First-principles data

TiV₅Mo₂ [I4/mmm]; HSE06; calculated bandgap energy: 0.00 eV
Ca₂Pd₂Bi, (100) surface slab, film thickness ~8 Å, plane indexed on the ordered lattice, Mg replacing the outermost Ca atoms; rev-vdW-DF2; electron work function: 3.70 eV
Sn₃SSe₅ [P31m]; PET-MAD-S 1.6+D3(BJ) (machine-learned potential); elastic modulus C44: 10.07 GPa; Hill-averaged Poisson ratio: 0.274
(001)-oriented CoPt₂ surface [Cmcm], 9.5 Å slab; LDA; electron work function: 5.68 eV
ordered NbWSe₃.₅Te₀.₅ [P1], As_{Se} (site 3 of 7), substituted fraction x = 1/14; HSE06+D3(BJ) (remark: doubtful: the cells may differ in a second way, such as a distortion that only some of them made, so their differences needn't come from the stated change); energy of substitution: 1.60 eV
(010)-oriented ordered HgSe₀.₂Te₀.₈ surface [Cm], 4.6 Å slab; HSE06; calculated minimum vertical band gap: 1.907 eV
Y₃Au₂Zn₃ [Cmcm]; r2SCAN; ΔHf: -0.65 eV/atom
(112̄0)-oriented Ba₂Rh surface [P3̄m1], 4.4 Å slab; r2SCAN; E_surf: 0.29 J/m^2